- a stack of MoS2, WS2 and WS2 (bottom to top) in AbA BcB CaC stacking, sites lettered from the bottom, anions in capitals, strained to a common lattice: r²SCAN+rVV10 (remark: not checked against measurements) electron transfer upward from layer 1 to layer 2 0.67 ×10¹² cm⁻², electron transfer upward from layer 2 to layer 3 1.70 ×10¹² cm⁻²